Simulation summary

We ran HSE06 on r2SCAN geometries on a Zn atom (bonded to 4 O; to 5 O without the defect; 2.59 Å from the defect) at an O vacancy holding one H (charge +1; as H on metal; the missing O was bonded to 1 In, 2 Ga and 1 Zn; nearest metals Ga at 1.8 Å, In at 2.0 Å, Ga at 2.5 Å, Zn at 2.6 Å and Ga at 3.7 Å) in amorphous 1:2:1 indium-gallium-zinc oxide (remark: such values missed their lab check; a learned potential made the glass; the sign means little, as η is near 1) and found that its nuclear quadrupole coupling constant C_Q of ⁶⁷Zn is 14.2 MHz.
We ran LAK on r2SCAN geometries on a Zn atom (bonded to 4 O; to 5 O without the defect; 2.62 Å from the defect) at interstitial H (charge -1; as H on metal; nearest metals Zn at 1.7 Å, Zn at 1.9 Å, In at 2.5 Å, Zn at 2.6 Å and Zn at 2.7 Å) in amorphous In-Zn mixed oxide with a molar In-to-Zn ratio of 1:5 (remark: such values missed their lab check; a learned potential made the glass; usually not the lowest form at this charge) and found that its nuclear quadrupole coupling constant C_Q of ⁶⁷Zn is -11.6 MHz.
When a Zn atom (bonded to 4 O; 3.68 Å from the defect) at an O vacancy (charge 0; the missing O was bonded to 1 In, 1 Ga and 1 Zn; nearest metals Ga at 1.5 Å, Zn at 1.6 Å, In at 2.2 Å, Zn at 3.3 Å and Zn at 3.4 Å) in amorphous 2:1:2 indium-gallium-zinc oxide is calculated with r2SCAN (remark: such values missed their lab check; a learned potential made the glass), the nuclear quadrupole coupling constant C_Q of ⁶⁷Zn is -20.8 MHz and the EFG asymmetry parameter η is 0.79.
We ran r2SCAN on a Zn atom (bonded to 5 O; to 4 O without the defect; 2.86 Å from the defect) at interstitial H (charge -1; as a hydroxyl; nearest metals Zn at 2.6 Å, In at 2.7 Å, In at 2.8 Å, Zn at 2.9 Å and In at 3.1 Å) in amorphous In-Zn mixed oxide with a molar In-to-Zn ratio of 2:1 (remark: such values missed their lab check; a learned potential made the glass; it may ionize in a larger cell; metals trap two of the electrons, and in HSE06 such forms are almost never as stable as charge +1) and found that its nuclear quadrupole coupling constant C_Q of ⁶⁷Zn is 15.2 MHz and its EFG asymmetry parameter η is 0.37.
When a Zn atom (bonded to 5 O; to 4 O without the defect; 2.54 Å from the defect) at interstitial H (charge +1; as a hydroxyl; nearest metals Zn at 2.3 Å, Zn at 2.3 Å, Zn at 2.5 Å, In at 2.6 Å and Ga at 2.9 Å) in non-crystalline InGaZnO4 is calculated with HSE06 on r2SCAN geometries (remark: such values missed their lab check; a learned potential made the glass), the nuclear quadrupole coupling constant C_Q of ⁶⁷Zn is 24.1 MHz.
We ran r2SCAN with semicore states on a Zn atom (bonded to 4 O at 1.87 to 2.05 Å) in amorphous 4:2:3 indium-gallium-zinc oxide (quenched, defect-free, sample ID 2) (remark: such values missed their lab check; a learned potential made the glass) and found that its nuclear quadrupole coupling constant C_Q of ⁶⁷Zn is 22.5 MHz.
We ran r2SCAN on a Zn atom (bonded to 5 O; 2.86 Å from the defect) at interstitial H (charge +1; as a hydroxyl; nearest metals Ga at 2.4 Å, Zn at 2.6 Å, In at 2.6 Å, Ga at 2.7 Å and Zn at 2.9 Å) in amorphous 1:3:2 indium-gallium-zinc oxide (remark: such values missed their lab check; a learned potential made the glass) and found that its nuclear quadrupole coupling constant C_Q of ⁶⁷Zn is 21.6 MHz and its EFG asymmetry parameter η is 0.41.
We ran r2SCAN on a Zn atom (bonded to 5 O at 1.95 to 2.30 Å) in amorphous Ga-Zn mixed oxide with a molar Ga-to-Zn ratio of 1:5 (quenched, defect-free, sample ID 2) (remark: such values missed their lab check; a learned potential made the glass) and found that its nuclear quadrupole coupling constant C_Q of ⁶⁷Zn is 16.6 MHz and its EFG asymmetry parameter η is 0.51.
When a Zn atom (bonded to 4 O; 3.36 Å from the defect) at an O vacancy (charge 0; the missing O was bonded to 1 Ga and 3 Zn; nearest metals Zn at 1.5 Å, Ga at 1.6 Å, Zn at 2.2 Å, Zn at 2.6 Å and Zn at 2.8 Å) in amorphous In-Ga-Zn oxide (In:Ga:Zn = 1:1:4) is calculated with LAK on r2SCAN geometries (remark: such values missed their lab check; a learned potential made the glass; includes a lasting rearrangement of the glass), the nuclear quadrupole coupling constant C_Q of ⁶⁷Zn is -18.5 MHz.
We ran HSE06 on r2SCAN geometries on a Zn atom (bonded to 3 O; to 4 O without the defect; 1.81 Å from the defect) at an O vacancy holding one H (charge -1; as H on metal; the missing O was bonded to 1 Ga and 2 Zn; nearest metals Ga at 1.5 Å, Zn at 1.7 Å, Zn at 1.8 Å, Zn at 2.7 Å and Ga at 3.3 Å) in amorphous In-Ga-Zn oxide (In:Ga:Zn = 1:3:6) (remark: such values missed their lab check; a learned potential made the glass; metals trap two of the electrons, and in HSE06 such forms are almost never as stable as charge +1) and found that its nuclear quadrupole coupling constant C_Q of ⁶⁷Zn is -35.4 MHz.
When a Zn atom (bonded to 4 O; 3.99 Å from the defect) at an O vacancy holding one H (charge +1; as H on metal; the missing O was bonded to 3 In and 1 Zn; nearest metals In at 2.0 Å, In at 2.4 Å, In at 2.5 Å, Zn at 2.9 Å and In at 3.4 Å) in amorphous 5:1:3 indium-gallium-zinc oxide is calculated with LAK on r2SCAN geometries (remark: such values missed their lab check; a learned potential made the glass; the structure isn't a minimum in HSE06; the sign means little, as η is near 1), the nuclear quadrupole coupling constant C_Q of ⁶⁷Zn is 21.6 MHz.
We ran HSE06 on r2SCAN geometries on a Zn atom (bonded to 5 O; 2.81 Å from the defect) at interstitial H (charge -1; as a hydroxyl; nearest metals In at 2.6 Å, In at 2.6 Å, Ga at 2.7 Å, Zn at 2.8 Å and In at 3.1 Å) in amorphous 3:1:2 indium-gallium-zinc oxide (remark: such values missed their lab check; a learned potential made the glass; it may ionize in a larger cell; metals trap two of the electrons, and in HSE06 such forms are almost never as stable as charge +1) and found that its nuclear quadrupole coupling constant C_Q of ⁶⁷Zn is 27.8 MHz.
We ran HSE06 on r2SCAN geometries on a Zn atom (bonded to 5 O at 1.94 to 2.15 Å) in amorphous Ga-Zn mixed oxide with a molar Ga-to-Zn ratio of 1:2 (quenched, defect-free, sample ID 2) (remark: such values missed their lab check; a learned potential made the glass) and found that its nuclear quadrupole coupling constant C_Q of ⁶⁷Zn is -16.1 MHz.
When a Zn atom (bonded to 4 O; 2.39 Å from the defect) at an O vacancy holding one H (charge +1; as H on metal; the missing O was bonded to 1 In and 3 Zn; nearest metals Zn at 1.9 Å, Zn at 2.0 Å, In at 2.3 Å, Zn at 2.4 Å and Zn at 3.1 Å) in amorphous In-Zn oxide (In:Zn = 1:3) is calculated with HSE06 on r2SCAN geometries (remark: such values missed their lab check; a learned potential made the glass), the nuclear quadrupole coupling constant C_Q of ⁶⁷Zn is 40.6 MHz.
We ran LAK on r2SCAN geometries on a Zn atom (bonded to 4 O; 3.40 Å from the defect) at an O vacancy (charge 0; the missing O was bonded to 3 In and 1 Zn; nearest metals In at 2.0 Å, In at 2.4 Å, Zn at 2.6 Å, In at 2.8 Å and Zn at 3.4 Å) in amorphous In-Zn mixed oxide with a molar In-to-Zn ratio of 1:1 (remark: such values missed their lab check; a learned potential made the glass) and found that its nuclear quadrupole coupling constant C_Q of ⁶⁷Zn is -16.1 MHz.
When a Zn atom (bonded to 4 O at 2.01 to 2.02 Å) in amorphous 2:1:3 indium-gallium-zinc oxide (quenched, defect-free, sample ID 1) is calculated with LAK on r2SCAN geometries (remark: such values missed their lab check; a learned potential made the glass), the nuclear quadrupole coupling constant C_Q of ⁶⁷Zn is -16.0 MHz.
When a Zn atom (bonded to 4 O; 3.53 Å from the defect) at an O vacancy holding one H (charge +1; as H on metal; the missing O was bonded to 1 Ga and 2 Zn; nearest metals Ga at 1.8 Å, Zn at 2.0 Å, Zn at 2.5 Å, Zn at 3.5 Å and Zn at 3.7 Å) in amorphous 1:1:2 indium-gallium-zinc oxide is calculated with r2SCAN (remark: such values missed their lab check; a learned potential made the glass; the sign means little, as η is near 1), the nuclear quadrupole coupling constant C_Q of ⁶⁷Zn is 24.4 MHz and the EFG asymmetry parameter η is 0.94.
We ran r2SCAN on a Zn atom (bonded to 4 O; 2.77 Å from the defect) at interstitial H (charge -1; as H on metal; nearest metals In at 1.8 Å, Zn at 2.1 Å, In at 2.6 Å, Zn at 2.8 Å and In at 3.0 Å) in amorphous 4:1:1 indium-gallium-zinc oxide (remark: such values missed their lab check; a learned potential made the glass; usually not the lowest form at this charge) and found that its nuclear quadrupole coupling constant C_Q of ⁶⁷Zn is 17.8 MHz and its EFG asymmetry parameter η is 0.36.
We ran r2SCAN on a Zn atom (bonded to 5 O; 2.75 Å from the defect) at interstitial H (charge +1; as a hydroxyl; nearest metals Zn at 2.6 Å, Zn at 2.6 Å, In at 2.6 Å, Zn at 2.8 Å and Zn at 2.8 Å) in amorphous 5:1:6 indium-gallium-zinc oxide (remark: such values missed their lab check; a learned potential made the glass; includes a lasting rearrangement of the glass) and found that its nuclear quadrupole coupling constant C_Q of ⁶⁷Zn is 10.7 MHz and its EFG asymmetry parameter η is 0.86.
We ran r2SCAN on a Zn atom (bonded to 4 O at 1.89 to 2.01 Å) in amorphous Ga-Zn oxide (Ga:Zn = 1:1) (defect-free, quenched sample 2) (remark: such values missed their lab check; a learned potential made the glass) and found that its nuclear quadrupole coupling constant C_Q of ⁶⁷Zn is 17.1 MHz and its EFG asymmetry parameter η is 0.65.
We ran LAK on r2SCAN geometries on a Zn atom (bonded to 4 O; 3.41 Å from the defect) at an O vacancy (charge +2; the missing O was bonded to 4 In; nearest metals In at 2.1 Å, In at 2.4 Å, In at 2.6 Å, In at 2.6 Å and Zn at 3.4 Å) in amorphous In-Ga-Zn oxide (In:Ga:Zn = 10:1:1) (remark: such values missed their lab check; a learned potential made the glass; the sign means little, as η is near 1) and found that its nuclear quadrupole coupling constant C_Q of ⁶⁷Zn is -25.6 MHz.
We ran LAK on r2SCAN geometries on a Zn atom (bonded to 5 O at 1.94 to 2.08 Å) in amorphous 2:2:1 indium-gallium-zinc oxide (quenched, defect-free, sample ID 7) (remark: such values missed their lab check; a learned potential made the glass) and found that its nuclear quadrupole coupling constant C_Q of ⁶⁷Zn is 20.1 MHz.